Relaxed structures from a DFT study of these cases:
- a 2-atom Au cluster on α-cristobalite SiO2(101) with 2.4 OSiMe3 and 2.4 OH per nm²
- a single Au adatom on α-cristobalite SiO2(101) with 2.4 OSiMe3 and 2.4 OH per nm²
- a 3-atom Au cluster on α-cristobalite SiO2(101) with 2.4 OSiMe3 and 2.4 OH per nm²
- a 4-atom Au cluster on α-cristobalite SiO2(101) with 2.4 OSiMe3 and 2.4 OH per nm²
- a 5-atom Au cluster on α-cristobalite SiO2(101) with 2.4 OSiMe3 and 2.4 OH per nm²
- a 6-atom Au cluster on α-cristobalite SiO2(101) with 2.4 OSiMe3 and 2.4 OH per nm²

They can include metastable forms and reference structures, such as a clean host or a free molecule. Learned potentials proposed many of the starting structures, and made any amorphous part.

A slab (Au5C12H48O64Si36, net moment 1 μB), relaxed in PBEsol with the first 40 atoms held:
165
Lattice="12.8567 0 0 -2.0524 12.6918 0 0 0 30.6" pbc="T T F"
H 7.08 2.814 2
H 3.353 5.987 2
H -0.375 9.16 2
H 8.755 12.333 2
H 1.73 0.184 2.474
H 10.859 3.357 2.474
H 7.132 6.53 2.474
H 3.405 9.703 2.474
O 5.86 1.102 3.332
O 2.133 4.275 3.332
O 11.262 7.448 3.332
O 7.535 10.621 3.332
Si 6.589 2.542 3.355
Si 2.862 5.715 3.355
Si -0.866 8.888 3.355
Si 8.264 12.061 3.355
Si 2.254 0.294 3.843
O 9.266 0.518 3.774
Si 11.383 3.467 3.843
O 5.539 3.691 3.774
Si 7.656 6.64 3.843
O 1.812 6.864 3.774
Si 3.929 9.813 3.843
O 10.942 10.037 3.774
O 0 2.816 3.898
O 9.129 5.989 3.898
O 5.402 9.162 3.898
O 1.675 12.335 3.898
Si 5.232 0.017 4.345
O 2.383 1.84 4.29
Si 1.505 3.19 4.345
O 11.512 5.013 4.29
Si 10.634 6.363 4.345
O 7.785 8.186 4.29
Si 6.907 9.536 4.345
O 4.058 11.358 4.29
O 7.806 2.577 4.414
O 4.078 5.75 4.414
O 0.351 8.923 4.414
O 9.48 12.096 4.414
Si 9.106 1.724 4.84
O 10.418 2.671 4.883
Si 5.377 4.89 4.858
O 6.685 5.848 4.882
Si 1.65 8.065 4.851
O 2.96 9.019 4.885
Si 10.783 11.234 4.867
O -0.767 12.193 4.881
O 1.567 3.819 5.845
O 10.693 7.014 5.835
O 5.285 0.596 5.865
O 6.891 10.142 5.866
O 8.863 1.132 6.322
O 5.173 4.284 6.347
O 1.414 7.464 6.335
O 10.611 10.641 6.371
O 9.535 5.111 7.168
O 0.565 1.886 7.292
Si 10.227 6.57 7.324
Si 4.872 0.251 7.396
Si 1.161 3.392 7.355
O 5.759 8.323 7.381
Si 6.474 9.774 7.396
O 2.161 11.458 7.426
O 11.13 0.624 7.585
Si 9.642 1.232 7.735
O 3.598 6.86 7.719
O 7.362 3.738 7.759
Si 5.867 4.361 7.813
Si 2.108 7.487 7.798
O 3.779 1.329 7.898
O 0.004 4.382 7.915
O 9.123 7.605 7.901
O -0.094 10.143 7.878
Si -1.622 10.694 7.875
O 5.434 10.847 8.038
Si 12.562 0.936 8.287
O 9.753 2.75 8.293
Si 8.864 4.105 8.251
O 5.988 5.897 8.334
O 11.481 6.562 8.346
Si 5.051 7.226 8.347
O 6.157 0.352 8.387
O 2.415 3.5 8.37
O 2.239 9.004 8.373
O 7.775 9.808 8.359
Si 1.416 10.399 8.395
O -1.579 12.212 8.448
O 8.806 0.354 8.797
O 1.217 6.605 8.813
Si 3.65 2.589 8.916
O 4.995 3.502 8.867
Si -0.12 5.684 8.884
Si 8.986 8.877 8.903
O 10.352 9.756 8.854
Si 5.377 12.201 8.934
O 12.387 1.582 9.772
H 12.215 2.538 9.842
O 8.926 4.715 9.758
O 4.973 7.685 9.9
O 1.408 10.971 9.949
H 8.32 5.445 9.975
H 4.279 8.299 10.238
O 3.41 2.069 10.411
O -0.322 5.182 10.404
O 8.68 8.369 10.399
O 5.264 11.936 10.537
H 2.023 10.535 10.63
H 8.111 2.416 10.7
H -0.28 8.221 10.669
H 10.233 0.597 11.03
H 10.87 7.823 10.988
H 6.576 6.109 11.058
H 6.186 9.765 11.07
H 6.432 2.072 11.181
Au -0.434 11.379 11.17
C -0.972 7.779 11.406
C 7.486 1.969 11.487
H 3.739 4.922 11.594
H 0.873 3.343 11.673
Si 7.907 0.184 11.795
Si -0.413 6.066 11.844
Si 7.886 8.085 11.835
H 7.946 11.617 11.803
C 9.81 0.028 11.875
H 8.072 5.585 11.933
C 7.264 6.332 11.89
H 1.996 6.627 11.95
Au 10.065 11.94 11.945
Si 3.195 2.513 12.008
C 6.437 9.265 12.018
H 5.173 3.986 12.079
Au 3.593 9.6 12.116
H 0.907 1.623 12.154
C 1.366 2.612 12.333
C 4.096 4.127 12.267
H -0.937 8.437 12.295
H 7.635 2.562 12.404
H 10.258 5.051 12.439
H 5.555 8.663 12.361
C 1.258 6.199 12.647
H 3.591 0.187 12.824
H 6.675 6.211 12.815
H 6.642 10.026 12.782
H 10.114 0.448 12.851
C 11.246 5.126 12.92
H 5.047 1.208 13.023
H 1.641 5.242 13.025
Au 1.26 10.108 12.965
C 3.949 1.201 13.085
H 11.617 4.103 13.093
H 9.559 9.353 13.178
H 3.979 4.488 13.301
H 9.833 7.597 13.31
C 9.053 8.37 13.256
H 4.097 12.026 13.337
H 1.169 2.896 13.379
C 5.162 12.301 13.423
H 1.185 6.905 13.493
Au -1.125 10.824 13.72
H 5.69 11.434 13.843
H 11.126 5.61 13.902
H 3.673 1.381 14.137
H 7.297 0.434 14.152
H 8.486 8.35 14.201

A slab (Au5C12H48O64Si36, net moment 1 μB), relaxed in rev-vdW-DF2 with the first 40 atoms held:
165
Lattice="12.8567 0 0 -2.0524 12.6918 0 0 0 30.6" pbc="T T F"
H 7.08 2.814 2
H 3.353 5.987 2
H -0.375 9.16 2
H 8.755 12.333 2
H 1.73 0.184 2.474
H 10.859 3.357 2.474
H 7.132 6.53 2.474
H 3.405 9.703 2.474
O 5.86 1.102 3.332
O 2.133 4.275 3.332
O 11.262 7.448 3.332
O 7.535 10.621 3.332
Si 6.589 2.542 3.355
Si 2.862 5.715 3.355
Si -0.866 8.888 3.355
Si 8.264 12.061 3.355
Si 2.254 0.294 3.843
O 9.266 0.518 3.774
Si 11.383 3.467 3.843
O 5.539 3.691 3.774
Si 7.656 6.64 3.843
O 1.812 6.864 3.774
Si 3.929 9.813 3.843
O 10.942 10.037 3.774
O 0 2.816 3.898
O 9.129 5.989 3.898
O 5.402 9.162 3.898
O 1.675 12.335 3.898
Si 5.232 0.017 4.345
O 2.383 1.84 4.29
Si 1.505 3.19 4.345
O 11.512 5.013 4.29
Si 10.634 6.363 4.345
O 7.785 8.186 4.29
Si 6.907 9.536 4.345
O 4.058 11.358 4.29
O 7.806 2.577 4.414
O 4.078 5.75 4.414
O 0.351 8.923 4.414
O 9.48 12.096 4.414
Si 9.104 1.721 4.847
O 10.419 2.671 4.893
Si 5.377 4.887 4.865
O 6.687 5.848 4.892
Si 1.648 8.062 4.858
O 2.962 9.018 4.895
Si 10.781 11.23 4.872
O -0.765 12.191 4.892
O 1.57 3.835 5.843
O 10.69 7.018 5.836
O 5.277 0.616 5.859
O 6.895 10.15 5.87
O 8.853 1.112 6.324
O 1.405 7.448 6.34
O 5.175 4.265 6.352
O 10.596 10.618 6.369
O 0.502 1.903 7.244
O 9.527 5.112 7.188
Si 1.121 3.405 7.343
Si 10.209 6.585 7.325
Si 4.822 0.249 7.376
O 5.767 8.295 7.352
Si 6.45 9.767 7.394
O 2.112 11.449 7.371
O 11.106 0.561 7.619
Si 9.62 1.192 7.748
O 3.599 6.832 7.724
O 7.362 3.703 7.79
Si 5.863 4.331 7.826
Si 2.11 7.472 7.801
O 3.713 1.319 7.871
O -0.036 4.41 7.888
O 9.096 7.632 7.876
O -0.11 10.086 7.883
Si -1.627 10.679 7.871
O 5.373 10.824 8.016
Si 12.559 0.921 8.264
O 9.761 2.719 8.296
Si 8.873 4.081 8.265
O 5.994 5.871 8.347
Si 5.062 7.207 8.336
O 6.095 0.344 8.385
O 2.358 3.492 8.391
O 11.459 6.599 8.359
O 2.256 8.999 8.363
O 7.728 9.816 8.396
Si 1.407 10.385 8.373
O -1.535 12.216 8.409
O 8.75 0.328 8.798
O 1.21 6.605 8.827
Si 3.604 2.571 8.909
O 4.962 3.474 8.861
Si -0.144 5.699 8.881
Si 8.96 8.886 8.911
O 10.319 9.784 8.869
Si 5.312 12.175 8.926
O 12.421 1.582 9.752
H 12.144 2.514 9.823
O 8.953 4.684 9.78
O 4.987 7.709 9.883
O 1.411 10.986 9.92
H 8.389 5.446 9.997
H 4.249 8.278 10.194
O 3.377 2.03 10.405
O -0.347 5.188 10.401
O 8.692 8.328 10.398
O 5.174 11.91 10.527
H 7.829 2.428 10.614
H 2.031 10.55 10.588
H -0.195 8.238 10.71
H 10.928 7.871 10.879
H 10.062 0.895 11.102
H 6.164 2.004 11.069
H 6.614 6.078 11.09
H 6.139 9.67 11.113
Au -0.463 11.442 11.19
C 7.212 1.975 11.402
H 3.649 4.976 11.401
C -0.958 7.808 11.381
H 0.817 3.368 11.608
H 7.864 11.824 11.594
Si 7.744 0.224 11.771
C 9.656 0.191 11.842
Si -0.456 6.074 11.842
H 5.106 4.09 11.899
C 7.267 6.326 11.942
Si 7.927 8.076 11.864
Au 9.995 12.04 11.886
Si 3.151 2.58 11.975
H 8.061 5.571 12.038
H 1.962 6.605 12.016
H 0.873 1.669 12.139
C 4.035 4.228 12.11
C 6.528 9.299 12.071
Au 3.402 9.529 12.129
H 7.307 2.61 12.299
C 1.315 2.666 12.29
H -0.988 8.451 12.274
H 10.195 5.048 12.38
H 5.702 8.793 12.613
C 1.197 6.202 12.698
H 6.844 10.155 12.682
H 6.64 6.241 12.846
H 3.662 0.309 12.851
H 9.958 0.468 12.868
C 11.169 5.127 12.885
C 3.912 1.342 13.145
H 11.542 4.105 13.055
H 3.943 4.651 13.123
H 1.557 5.254 13.114
Au 1.135 10.184 13.118
H 5.004 1.435 13.193
H 9.617 9.338 13.179
H 1.109 2.975 13.328
C 9.117 8.359 13.276
H 9.892 7.587 13.359
H 3.974 12.095 13.38
C 5.049 12.321 13.417
H 1.101 6.927 13.525
Au -1.212 11.118 13.825
H 5.563 11.42 13.776
H 11.021 5.596 13.87
H 7.258 0.426 14.163
H 3.517 1.492 14.162
H 8.544 8.367 14.218

A slab (Au6C12H48O64Si36), relaxed in r2SCAN+rVV10 with the first 40 atoms held:
166
Lattice="12.8567 0 0 -2.0524 12.6918 0 0 0 30.6" pbc="T T F"
H 7.08 2.814 2
H 3.353 5.987 2
H -0.375 9.16 2
H 8.755 12.333 2
H 1.73 0.184 2.474
H 10.859 3.357 2.474
H 7.132 6.53 2.474
H 3.405 9.703 2.474
O 5.86 1.102 3.332
O 2.133 4.275 3.332
O 11.262 7.448 3.332
O 7.535 10.621 3.332
Si 6.589 2.542 3.355
Si 2.862 5.715 3.355
Si -0.866 8.888 3.355
Si 8.264 12.061 3.355
Si 2.254 0.294 3.843
O 9.266 0.518 3.774
Si 11.383 3.467 3.843
O 5.539 3.691 3.774
Si 7.656 6.64 3.843
O 1.812 6.864 3.774
Si 3.929 9.813 3.843
O 10.942 10.037 3.774
O 0 2.816 3.898
O 9.129 5.989 3.898
O 5.402 9.162 3.898
O 1.675 12.335 3.898
Si 5.232 0.017 4.345
O 2.383 1.84 4.29
Si 1.505 3.19 4.345
O 11.512 5.013 4.29
Si 10.634 6.363 4.345
O 7.785 8.186 4.29
Si 6.907 9.536 4.345
O 4.058 11.358 4.29
O 7.806 2.577 4.414
O 4.078 5.75 4.414
O 0.351 8.923 4.414
O 9.48 12.096 4.414
Si 9.103 1.725 4.829
Si 5.376 4.891 4.849
Si 1.647 8.066 4.839
O 10.412 2.669 4.867
O 6.68 5.846 4.866
O 2.954 9.016 4.868
Si 10.777 11.235 4.851
O -0.774 12.189 4.867
O 5.293 0.624 5.842
O 1.566 3.822 5.834
O 10.693 7.004 5.828
O 6.901 10.137 5.861
O 8.865 1.132 6.303
O 5.184 4.29 6.335
O 1.418 7.461 6.315
O 10.575 10.631 6.336
O 0.499 1.911 7.246
O 9.544 5.106 7.182
Si 4.835 0.234 7.34
Si 1.131 3.397 7.329
Si 10.223 6.569 7.31
O 5.794 8.282 7.335
O 2.121 11.447 7.282
Si 6.475 9.744 7.375
O 11.096 0.607 7.61
Si 9.609 1.211 7.726
O 3.593 6.895 7.712
O 3.744 1.3 7.848
O 7.355 3.758 7.774
Si 5.852 4.349 7.806
Si 2.102 7.502 7.774
O -0.124 10.124 7.786
Si -1.64 10.687 7.82
O 0.001 4.411 7.881
O 9.126 7.615 7.859
O 5.408 10.795 7.997
Si 12.552 0.925 8.241
Si 8.863 4.098 8.249
O 9.712 2.723 8.288
O 2.378 3.461 8.348
O 5.939 5.875 8.345
O 11.476 6.575 8.324
Si 5.054 7.23 8.319
O 2.206 9.027 8.32
Si 1.381 10.413 8.274
O 6.097 0.282 8.35
O 7.754 9.782 8.36
O -1.573 12.213 8.354
O 8.74 0.319 8.739
O 4.965 3.459 8.811
Si -0.121 5.705 8.848
O 1.213 6.619 8.778
O 10.334 9.775 8.811
Si 3.621 2.555 8.864
Si 8.991 8.872 8.872
Si 5.329 12.149 8.876
O 12.436 1.55 9.736
O 8.944 4.707 9.75
H 12.23 2.485 9.845
O 4.988 7.765 9.844
O 1.356 11.077 9.78
H 8.38 5.452 9.978
H 4.258 8.319 10.17
O 3.392 2.017 10.35
H 7.731 2.378 10.442
O -0.306 5.208 10.363
O 8.744 8.33 10.356
H 2.039 10.726 10.444
O 5.221 11.89 10.475
H -0.126 8.257 10.684
H 11.005 7.896 10.836
H 6.141 1.914 11.046
H 6.609 6.164 10.954
Au -0.409 11.45 11.039
H 10.101 1.115 11.104
H 6.193 9.645 11.061
H 7.982 12.011 11.13
C 7.205 1.938 11.291
C -0.89 7.82 11.338
H 3.69 4.896 11.41
H 0.867 3.348 11.565
Si 7.827 0.23 11.675
C 9.729 0.248 11.65
Au 3.498 10.036 11.721
Si -0.395 6.09 11.789
C 7.214 6.383 11.837
Si 7.972 8.085 11.804
Au 10.076 12.06 11.824
Si 3.173 2.514 11.922
H 5.134 4.003 11.883
H 7.956 5.595 11.984
H 2.006 6.643 11.957
C 6.677 9.401 12.007
H 0.888 1.655 12.086
H 7.345 2.608 12.143
C 4.072 4.139 12.1
C 1.348 2.636 12.239
H -0.927 8.447 12.234
H 10.268 5.094 12.342
H 7.134 10.307 12.408
C 1.26 6.201 12.623
H 3.631 0.217 12.733
H 10.08 0.274 12.693
H 6.529 6.329 12.689
H 5.908 9.073 12.715
C 11.241 5.15 12.834
C 3.909 1.23 13.045
H 11.601 4.127 12.974
H 1.639 5.247 12.986
H 4.997 1.294 13.071
H 3.986 4.544 13.111
Au 1.398 9.921 13.131
H 9.919 7.465 13.237
C 9.169 8.254 13.211
H 9.693 9.217 13.171
H 1.148 2.945 13.268
C 5.21 12.349 13.347
H 4.131 12.191 13.39
H 1.164 6.88 13.477
Au -1.165 10.857 13.496
H 5.692 11.425 13.664
H 11.11 5.595 13.822
H 7.515 0.433 14.077
H 3.544 1.364 14.066
H 8.614 8.22 14.154
Au 0.042 9.551 15.346

A slab (Au6C12H48O64Si36), relaxed in r2SCAN+rVV10 with the first 40 atoms held:
166
Lattice="12.8567 0 0 -2.0524 12.6918 0 0 0 30.6" pbc="T T F"
H 7.08 2.814 2
H 3.353 5.987 2
H -0.375 9.16 2
H 8.755 12.333 2
H 1.73 0.184 2.474
H 10.859 3.357 2.474
H 7.132 6.53 2.474
H 3.405 9.703 2.474
O 5.86 1.102 3.332
O 2.133 4.275 3.332
O 11.262 7.448 3.332
O 7.535 10.621 3.332
Si 6.589 2.542 3.355
Si 2.862 5.715 3.355
Si -0.866 8.888 3.355
Si 8.264 12.061 3.355
Si 2.254 0.294 3.843
O 9.266 0.518 3.774
Si 11.383 3.467 3.843
O 5.539 3.691 3.774
Si 7.656 6.64 3.843
O 1.812 6.864 3.774
Si 3.929 9.813 3.843
O 10.942 10.037 3.774
O 0 2.816 3.898
O 9.129 5.989 3.898
O 5.402 9.162 3.898
O 1.675 12.335 3.898
Si 5.232 0.017 4.345
O 2.383 1.84 4.29
Si 1.505 3.19 4.345
O 11.512 5.013 4.29
Si 10.634 6.363 4.345
O 7.785 8.186 4.29
Si 6.907 9.536 4.345
O 4.058 11.358 4.29
O 7.806 2.577 4.414
O 4.078 5.75 4.414
O 0.351 8.923 4.414
O 9.48 12.096 4.414
Si 9.102 1.723 4.833
Si 5.377 4.892 4.847
Si 1.649 8.068 4.838
O 10.412 2.668 4.868
O 6.682 5.845 4.866
O 2.956 9.017 4.866
Si 10.779 11.233 4.854
O -0.777 12.195 4.867
O 5.262 0.627 5.843
O 1.525 3.817 5.846
O 10.678 7.001 5.829
O 6.944 10.157 5.841
O 8.869 1.119 6.306
O 5.186 4.29 6.332
O 1.431 7.472 6.317
O 10.604 10.632 6.346
O 9.649 5.058 7.231
O 5.909 8.213 7.247
Si 4.857 0.181 7.344
O 0.524 1.893 7.283
Si 10.278 6.547 7.326
Si 6.528 9.702 7.335
O 2.145 11.399 7.273
Si 1.158 3.384 7.359
O 11.108 0.582 7.596
O 3.664 6.917 7.624
Si 9.601 1.153 7.737
O 7.403 3.767 7.7
Si 5.889 4.318 7.788
Si 2.168 7.505 7.751
O -0.089 10.099 7.813
Si -1.603 10.65 7.83
O 3.76 1.202 7.943
O 9.171 7.555 7.925
O 5.414 10.705 7.938
O 0.045 4.351 8.025
Si 12.562 0.873 8.215
O 6.157 0.234 8.299
O 9.702 2.656 8.324
O 2.458 3.429 8.308
Si 8.894 4.056 8.256
O 11.58 6.593 8.272
Si 5.124 7.215 8.253
O 2.246 9.007 8.345
O 7.8 9.756 8.321
Si 1.42 10.398 8.325
O 5.94 5.827 8.377
O -1.547 12.18 8.387
O 8.769 0.21 8.732
O 1.327 6.565 8.744
O 5.044 3.373 8.778
O 10.359 9.748 8.817
Si 5.345 12.046 8.846
Si 3.674 2.52 8.877
Si -0.05 5.733 8.878
Si 9.013 8.85 8.89
O 12.44 1.469 9.746
O 8.92 4.638 9.765
O 5.039 7.821 9.754
O 1.495 10.984 9.832
H 12.152 2.375 9.91
H 4.648 8.69 9.883
H 8.449 5.453 9.964
H 0.912 11.696 10.122
H -0.083 8.541 10.332
O 3.414 2.087 10.399
O -0.267 5.432 10.441
O 8.712 8.353 10.375
O 5.171 11.665 10.394
H 7.8 2.075 10.681
H 11.123 8.159 10.827
H 6.085 1.741 10.941
H 4.035 5.082 11.054
C -0.697 8.165 11.155
H 2.308 7.022 11.324
H 9.924 0.158 11.364
C 7.078 1.651 11.385
H 6.358 9.803 11.412
Au 0.274 0.05 11.463
H 1.061 3.784 11.471
H 7.003 5.966 11.478
H 5.412 4.101 11.559
Si -0.085 6.509 11.722
C 4.384 4.372 11.808
Si 5.458 12.571 11.771
Si 3.329 2.836 11.893
Si 8.13 8.125 11.914
H -0.608 8.895 11.971
H 8.658 5.664 12.065
H 5.682 8.345 12.131
C 7.786 6.312 12.161
C 1.705 6.727 12.186
C 6.525 9.036 12.168
C 7.271 12.515 12.216
H 7.108 2.273 12.283
C 1.544 3.196 12.252
H 1.001 2.249 12.364
H 7.629 11.528 12.509
H 2.16 5.851 12.642
Au -0.023 11.267 12.673
H 3.322 11.819 12.708
H 4.399 4.893 12.768
H 10.739 5.7 12.879
H 1.751 7.55 12.914
H 9.725 9.757 12.852
H 9.526 0.507 13.046
H 3.446 0.706 13.131
C 11.796 5.795 13.132
C 9.395 8.746 13.12
H 6.529 9.52 13.147
C 4.358 11.806 13.063
H 5.022 1.514 13.16
C 3.947 1.679 13.202
H 1.445 3.735 13.198
H 7.392 6.174 13.173
H 10.285 8.121 13.177
H 4.646 10.765 13.226
H -0.692 4.801 13.393
Au 10.547 11.985 13.898
H -0.981 6.427 14.02
H 4.391 12.327 14.021
H 8.965 8.803 14.124
Au 1.771 9.969 14.054
H 3.708 2.088 14.188
Au -0.467 10.431 15.266
Au 10.14 11.174 16.329

A slab (Au6C12H48O64Si36), relaxed in r2SCAN+rVV10 with the first 40 atoms held:
166
Lattice="12.8567 0 0 -2.0524 12.6918 0 0 0 30.6" pbc="T T F"
H 7.08 2.814 2
H 3.353 5.987 2
H -0.375 9.16 2
H 8.755 12.333 2
H 1.73 0.184 2.474
H 10.859 3.357 2.474
H 7.132 6.53 2.474
H 3.405 9.703 2.474
O 5.86 1.102 3.332
O 2.133 4.275 3.332
O 11.262 7.448 3.332
O 7.535 10.621 3.332
Si 6.589 2.542 3.355
Si 2.862 5.715 3.355
Si -0.866 8.888 3.355
Si 8.264 12.061 3.355
Si 2.254 0.294 3.843
O 9.266 0.518 3.774
Si 11.383 3.467 3.843
O 5.539 3.691 3.774
Si 7.656 6.64 3.843
O 1.812 6.864 3.774
Si 3.929 9.813 3.843
O 10.942 10.037 3.774
O 0 2.816 3.898
O 9.129 5.989 3.898
O 5.402 9.162 3.898
O 1.675 12.335 3.898
Si 5.232 0.017 4.345
O 2.383 1.84 4.29
Si 1.505 3.19 4.345
O 11.512 5.013 4.29
Si 10.634 6.363 4.345
O 7.785 8.186 4.29
Si 6.907 9.536 4.345
O 4.058 11.358 4.29
O 7.806 2.577 4.414
O 4.078 5.75 4.414
O 0.351 8.923 4.414
O 9.48 12.096 4.414
Si 9.102 1.724 4.83
Si 1.647 8.064 4.841
O 10.412 2.668 4.868
Si 5.376 4.891 4.851
O 6.681 5.846 4.866
O 2.953 9.018 4.869
Si 10.778 11.234 4.852
O -0.774 12.19 4.868
O 5.273 0.616 5.843
O 1.562 3.818 5.837
O 10.692 6.998 5.831
O 6.926 10.165 5.847
O 8.852 1.133 6.303
O 5.184 4.31 6.346
O 1.427 7.456 6.318
O 10.583 10.625 6.336
O 9.578 5.086 7.202
O 5.796 8.281 7.234
O 0.518 1.917 7.281
Si 1.138 3.409 7.341
Si 10.236 6.561 7.318
Si 6.481 9.742 7.343
Si 4.836 0.253 7.354
O 2.095 11.48 7.358
O 11.1 0.614 7.572
Si 9.606 1.192 7.723
O 3.607 6.896 7.717
O 7.356 3.782 7.772
Si 5.855 4.373 7.817
Si 2.115 7.505 7.776
O -0.128 10.12 7.82
Si -1.647 10.681 7.827
O 3.765 1.338 7.86
O 0.007 4.422 7.892
O 9.123 7.592 7.866
O 5.393 10.769 7.973
Si 12.542 0.921 8.241
O 6.13 0.303 8.32
O 9.691 2.697 8.309
Si 8.867 4.087 8.26
O 11.49 6.593 8.331
Si 5.081 7.261 8.269
O 2.224 9.036 8.301
Si 1.375 10.407 8.321
O 2.391 3.493 8.351
O 5.943 5.899 8.367
O 7.736 9.75 8.355
O -1.586 12.207 8.362
O 8.765 0.264 8.729
O 4.972 3.494 8.834
O 1.227 6.628 8.785
O 10.317 9.766 8.807
Si 3.63 2.587 8.879
Si -0.11 5.718 8.86
Si 8.981 8.853 8.875
Si 5.33 12.128 8.855
O 12.377 1.522 9.74
O 8.943 4.696 9.76
O 5.051 7.907 9.764
H 4.695 8.804 9.846
H 12.166 2.455 9.86
O 1.358 10.978 9.869
H 8.389 5.452 9.981
O 3.387 2.045 10.36
O -0.304 5.228 10.375
O 8.735 8.317 10.361
O 5.174 11.823 10.431
H 7.715 2.291 10.533
H 1.936 10.474 10.525
H -0.051 8.225 10.759
H 11.056 7.968 10.866
H 9.983 0.779 11.034
H 6.079 1.864 11.039
H 6.597 6.158 10.992
H 6.396 9.874 11.142
Au -0.474 11.406 11.057
C 7.129 1.846 11.34
H 3.611 4.923 11.416
C -0.857 7.831 11.39
H 0.812 3.338 11.551
Si 7.688 0.108 11.703
H 7.852 11.766 11.667
C 9.586 0.127 11.815
Si -0.455 6.069 11.82
Si 7.978 8.068 11.819
Au 3.053 9.115 11.753
Au 9.984 12.006 11.784
Si 3.127 2.537 11.929
H 5.062 4.055 11.919
C 7.231 6.36 11.86
H 0.864 1.625 11.999
H 7.966 5.56 11.973
C 3.994 4.178 12.119
C 6.649 9.345 12.06
H 7.242 2.489 12.217
C 1.294 2.61 12.205
H 10.162 5.09 12.199
H 1.952 6.504 12.156
H -0.873 8.455 12.288
H 5.724 8.897 12.44
H 3.591 0.253 12.748
H 6.574 6.304 12.733
H 9.881 0.492 12.803
C 11.102 5.118 12.754
C 1.14 6.099 12.768
H 6.98 10.079 12.796
H 11.446 4.086 12.868
C 3.855 1.267 13.07
H 4.941 1.334 13.128
H 3.885 4.589 13.125
H 9.704 9.231 13.147
H 3.84 11.907 13.129
H 1.059 2.865 13.242
H 1.443 5.128 13.156
H 9.959 7.484 13.224
C 9.198 8.261 13.204
Au 1.312 10.11 13.298
C 4.899 12.137 13.268
H 1.02 6.785 13.613
Au -1.184 11.177 13.597
H 5.382 11.22 13.602
H 10.914 5.516 13.752
H 7.036 0.186 14.068
H 3.459 1.391 14.081
H 8.657 8.226 14.154
Au 0.195 10.475 15.643
